Computed values

Within HSE06, Rb2Cs2AsI (No. 8) (remark: doubtful: it includes the strain energy of another functional's geometry) is found to have an enthalpy of mixing ΔH_mix from the R-3m end members Cs4AsI and Rb4AsI of 4.017 meV per atom.